crystal & space group & theory & result \\
\hline
Ba2HfS2Se2 & I4/mmm & r2SCAN and r2SCAN+rVV10 & electronic permittivity 6.64; ionic permittivity 18.8; refractive index 2.58; birefringence 0.077; reflectance below the gap 0.194; electronic polarisability 31.1 Å³ per formula unit \\
AsGe3P2 & C2/m & hybrid DFT (HSE06) & electronic permittivity 10.8; refractive index 3.29; birefringence 0.292; reflectance below the gap 0.285; electronic polarisability 24.4 Å³ per formula unit \\
In2S3Si & P-1 & hybrid DFT (HSE06) & electronic permittivity 7.63; refractive index 2.76; birefringence 0.388; reflectance below the gap 0.219; electronic polarisability 24.7 Å³ per formula unit \\
BHO9P2RbSc & P-1 & DFT (r2SCAN) & electronic permittivity 2.66; ionic permittivity 4.00; refractive index 1.63; birefringence 0.030; reflectance below the gap 0.057; electronic polarisability 15.8 Å³ per formula unit \\
alpha-quartz-type AsGaO4 & P3121 & DFT (r2SCAN) & electronic permittivity 2.91; ionic permittivity 3.08; refractive index 1.71; birefringence 0.028; reflectance below the gap 0.068; electronic polarisability 7.68 Å³ per formula unit \\
F5SnW & C2/c & hybrid DFT (HSE06) & electronic permittivity 2.98; refractive index 1.73; birefringence 0.087; reflectance below the gap 0.071; electronic polarisability 10.0 Å³ per formula unit \\
C2FKO6Pb2 & P63/mmc & hybrid DFT (HSE06) & electronic permittivity 3.44; refractive index 1.86; birefringence 0.251; reflectance below the gap 0.090; electronic polarisability 17.7 Å³ per formula unit \\
In2Te5 & I4/m & r2SCAN and r2SCAN+rVV10 & electronic permittivity 12.4; ionic permittivity 9.00; refractive index 3.52; birefringence 0.593; reflectance below the gap 0.311; electronic polarisability 45.6 Å³ per formula unit \\
AlGaP2 & I-42d & DFT (r2SCAN) & electronic permittivity 8.29; ionic permittivity 2.13; refractive index 2.88; birefringence 0.000; reflectance below the gap 0.235; electronic polarisability 13.8 Å³ per formula unit \\
MgO6TeTi & P-31c & DFT (r2SCAN) & electronic permittivity 4.20; ionic permittivity 12.0; refractive index 2.05; birefringence 0.368; reflectance below the gap 0.118; electronic polarisability 12.4 Å³ per formula unit \\
CHKN4O & P21/c & r2SCAN and r2SCAN+rVV10 & electronic permittivity 2.48; ionic permittivity 1.87; refractive index 1.58; birefringence 0.240; reflectance below the gap 0.050; electronic polarisability 7.74 Å³ per formula unit \\
MnO8RuSr4 & Cmmm & hybrid DFT (HSE06) & electronic permittivity 4.68; refractive index 2.16; birefringence 0.052; reflectance below the gap 0.135; electronic polarisability 25.3 Å³ per formula unit \\
MnO11P4 & P21/c & hybrid DFT (HSE06) & electronic permittivity 2.37; refractive index 1.54; birefringence 0.029; reflectance below the gap 0.045; electronic polarisability 16.4 Å³ per formula unit \\
Ge2InKO6 & C2/c & hybrid DFT (HSE06) & electronic permittivity 3.14; refractive index 1.77; birefringence 0.028; reflectance below the gap 0.078; electronic polarisability 13.3 Å³ per formula unit \\
CuInW2O8 & C2/c & DFT (r2SCAN) & electronic permittivity 7.68; ionic permittivity 10.3; refractive index 2.77; birefringence 0.442; reflectance below the gap 0.220; electronic polarisability 22.9 Å³ per formula unit \\
MnO8S2 & C2/m & hybrid DFT (HSE06) & electronic permittivity 3.41; refractive index 1.85; birefringence 0.641; reflectance below the gap 0.088; electronic polarisability 14.4 Å³ per formula unit \\